Simulation summary

HISS run on orthorhombic PtYbGe(010) slab [Pnma, #62], 6.5 Å film (remark: doubtful: it includes the strain energy of another functional's geometry) finished: specific surface energy = 1.2 J m⁻²
SCAN+rVV10 run on chalcopyrite CdGeP2 [I-42d], Bi substituting for P, 1 in 16 (remark: doubtful: it includes the strain energy of another functional's geometry) finished: substitution energy = 1.2 eV
r2SCAN meta-GGA run on monoclinic MnMgRbCl6 [C2, #5] finished: ΔH_f = -1.8 eV/atom
DFT (PBEsol) run on orthorhombic Ti2Hf2N [Cmmm, #65] (remark: doubtful: it relaxed to a cell whose proportions differ from the given one's by over 8%) finished: atomic volume = 16 Å^3/atom
DFT (PBEsol) run on Mo2NiAl9 [P1], neutral Mo-on-Al antisite (site 5 of 5), 36-atom cell finished: average DOS within approximately ±0.4 eV of the Fermi level = 0.494 states/eV per atom
HSE03 run on tetragonal GaAg2BO4(100) slab [I-4, #82], 4.8 Å film finished: computed direct band gap = 2.811 eV
r2SCAN+D3(BJ) run on YSc2Ga3N6 [C2/m], neutral Ga vacancy (site 1 of 2), 36-atom cell (remark: doubtful: the moment doesn't fit the electron count, so bands are partly filled on this k-mesh) finished: net μ_spin per cell = 2.744 μB, maximum local spin moment = 0.368 μB
HSE06 hybrid DFT run on trigonal PtBaTeO6(11-20) slab [P312, #149], 5.3 Å film (remark: doubtful: the cells may differ in a second way, such as a distortion that only some of them made, so their differences needn't come from the stated change) finished: electron affinity (EA) = 5.4 eV